Formula & Case & Method & Remark & Result \\
\hline
amorphous SiO$_2$ surface with a coverage of 4.1 OH/nm² & etch step (*O)3SiF + H2O(g) + H2O(g) → (*O)2SiF(OH) + *OH + H2O(g) (H2O breaking the Si-O back bond, with a second H2O as the proton's relay), Si site, starting coordination 1 F (1.58 Å) + 3 O (1.60, 1.61, 1.63 Å), rupture of the 1.61 Å bond, lateral cell area 1.45 nm² & r²SCAN+rVV10 & one patch of a glass that a learned potential made; one site of one small amorphous model; the reference surface relaxed to a lower form; the surface is metastable, as it has a lower form & highest occupied level of the slab (before the step, relative to vacuum) -8.21 eV; lowest unoccupied level of the slab (before the step, relative to vacuum) -2.02 eV \\
Si(111), with one H on each top Si atom & etch step (*Si)Si(OH)3 → *Si(OH) + Si(OH)2(g) (Si(OH)2 leaving), 1.15 nm² cell & r²SCAN+rVV10 & its k-points omit Γ, so the gap may be too wide & highest occupied level of the slab (before the step, relative to vacuum) -5.01 eV; lowest unoccupied level of the slab (before the step, relative to vacuum) -3.58 eV; highest occupied level of the slab (after the step, with any gaseous product gone, relative to vacuum) -4.98 eV; lowest unoccupied level of the slab (after the step, with any gaseous product gone, relative to vacuum) -3.56 eV \\
hydroxylated α-Al2O3(0001), with 15.3 bridging OH per nm², after replacing 0.7 OH per nm² by Cl & 1.37 nm² cell & HSE06//r²SCAN+rVV10 & - & highest occupied level of the slab (relative to vacuum) -6.88 eV; lowest unoccupied level of the slab (relative to vacuum) -0.79 eV \\
a-Si$_3$N$_4$ (NH$_2$ areal density = 4.3 nm⁻², NH areal density = 4.3 nm⁻²) & etch step (*N)2(*NH)Si(NH2) + HCl(g) → (*N)2(*NH)SiCl + NH3(g) (HCl replacing NH2), Si site, reactant r(Si-N) = 1.71, 1.71, 1.81, 1.85 Å, rupture of the 1.71 Å bond, A$_{cell}$ = 1.16 nm² & r²SCAN+rVV10 & its edge-sharing tetrahedra may be unusually reactive; one patch of a glass that a learned potential made; one site of one small amorphous model; the surface is metastable, as it has a lower form & highest occupied level of the slab (after the step, with any gaseous product gone, relative to vacuum) -4.83 eV; lowest unoccupied level of the slab (after the step, with any gaseous product gone, relative to vacuum) -1.06 eV; change in the cell's outward dipole (after the step, with any gaseous product gone, from the surface before the step) -0.21 e Å \\
fluorinated wurtzite ZnO(0001), with 5.6 bridging F per nm² & etch step *ZnF + HF(g) → *ZnF-F + H (on 1 O) (HF splitting its H-F bond), site with one O initially coordinated to four Zn (1.93, 1.93, 1.93, 1.98 Å), 1.08 nm² surface cell & r²SCAN+rVV10 & the polar slab has an unscreened field & highest occupied level of the slab (before the step, relative to vacuum) -6.82 eV; lowest unoccupied level of the slab (before the step, relative to vacuum) -5.23 eV; change in the cell's outward dipole (at the transition state, from the surface before the step) -0.13 e Å \\
OH-terminated amorphous Ta$_2$O$_5$ (4.7 OH nm⁻²) & inhibitor layer of trimethoxy(propyl)silane (bound by Si(nPr)(OMe)3 + H* → SiC5H13O2* + CH4O), 1.27 nm² supercell, coverage of 0.8 molecules/nm² & r²SCAN+rVV10 & one patch of a glass that a learned potential made; the slab has a lower form & highest occupied level of the slab (relative to vacuum) -6.43 eV; lowest unoccupied level of the slab (relative to vacuum) -2.67 eV \\
fluorinated monoclinic ZrO2(-111), with 18.0 F per nm² & etch step *ZrF5 + *O + HF(g) + HF(g) → *ZrF5-F + *O-H + HF(g) (HF splitting its H-F bond over ZrF5 and O, with a second HF as the proton's relay), computational cell spanning 1.33 nm² in the surface plane & r²SCAN+rVV10 & the surface is metastable, as it has a lower form & highest occupied level of the slab (before the step, relative to vacuum) -9.62 eV; lowest unoccupied level of the slab (before the step, relative to vacuum) -4.91 eV \\
initially clean m-HfO$_2$(-111) after O → 2 Br exchange at 1.5 O sites per nm² & simulation cell with a 1.31 nm² cross-section parallel to the surface & r²SCAN+rVV10 & - & highest occupied level of the slab (relative to vacuum) -7.00 eV; lowest unoccupied level of the slab (relative to vacuum) -3.07 eV \\
bare amorphous InGaZnO4 & etch step *ZnCl + HCl(g) → *ZnCl-Cl + H (on 1 O) (HCl splitting its H-Cl bond; once the site has reacted with 1 HCl), at a site with one Zn that starts bonded to O at 1.96, O at 1.97, O at 2.05 and Cl at 2.30 Å, 1.16 nm² cell & r²SCAN+rVV10 & one patch of a glass that a learned potential made; the reference surface relaxed to a lower form & highest occupied level of the slab (before the step, relative to vacuum) -6.99 eV; lowest unoccupied level of the slab (before the step, relative to vacuum) -5.25 eV; change in the cell's outward dipole (at the transition state, from the surface before the step) -0.21 e Å \\